Simulation summary

Au4Ag4Pb (space group #139) / r²SCAN / volumetric mass density 14.16 g cm⁻³ / mean nearest-neighbour distance 2.875 angstrom / lattice constant a 9.025 angstrom / cell length c 4.108 angstrom / average distance from the Pb site to its 12 nearest neighbors 3.039 angstrom
ErCoC (space group #131), -0.8% uniaxial strain parallel to [100] / GGA-PBEsol / near-E_F spin polarization -75.36 % / maximum spin magnetic moment on a single atom 2.673 μ_B / σ (uniaxial, tension positive) -2.809 GPa
AuAsS4 (space group #15) / GGA-PBEsol / m_h* (harmonic average over directions) 1.272 m₀
LiH3N3C3Se3Cl (space group R3m), at 8 GPa / B3LYP / calculated band-gap energy 1.8 eV
Li7Ag2 (space group #162) / HSE / lowest q = 0 optical phonon frequency ν_opt (minus sign if imaginary) 75.29 cm-1
AuCo4NiSn2 (space group Amm2) / r²SCAN / net magnetic moment μ 0.7 μ_B/atom
Lu4AuCu2Ga (space group #166) / r²SCAN / E_form -0.5 eV/atom
PtCuGaAl (space group #216) / r²SCAN / DOS within ~0.2 eV of E_F 0.209 states/eV per atom / Fermi velocity averaged over the Fermi surface 11.98 10⁵ m/s
C5F2BrI2N (space group P21/c) / HSE06+D3(BJ) / calculated smallest valence-to-conduction band gap at the same k-point 4.108 eV / m_h* (harmonic average over directions) 2.949 m₀
Hf3ZrC2 (space group #6) / OFR2 / DOS within ~0.4 eV of E_F 0.554 states/eV per atom
Cs2Ge2Se5 (space group #14) / rMGGAC / calculated smallest valence-to-conduction band gap at the same k-point 3.039 eV
wurtz-stannite Cu2CdSiS4, (010) in-plane biaxial strain of +1.5% / GGA-PBEsol / calculated smallest valence-to-conduction band gap at the same k-point 0.946 eV [lab value: unstrained Cu2CdSiS4 (orthorhombic, Pmn21): band gap 2.45 eV]